Calculated properties

- AuInPtRh [F4̄3m], 197Au Mössbauer parameters: r²SCAN quadrupole splitting ΔE_Q of Au 0.00 mm/s